DFT results

H-transfer step from adsorbed CHNH to the Mo(110) surface, CHNH* → HCN* + H* / optB88-vdW//rev-vdW-DF2 (remark: not checked against measurements) / reaction energy relative to isolated adsorbed species, without coadsorbate interactions: -0.66 eV